Calculated properties

At the r²SCAN+rVV10 level, the reaction O-AlCl2* + N2H4 → O-AlCl(NHNH2)* + HCl (co-reactant's ligand exchange; following O-H* + AlCl3 → O-AlCl2* + HCl; the grafted Al is bonded to one O and one OH of the surface) on α-cristobalite SiO₂(101) surface with 4.9 single silanol groups/nm² (1.63 nm² supercell) (remark: includes a rearrangement of the surface) shows a zero-point correction to the adsorption energy of the unreacted molecule of 0.09 eV.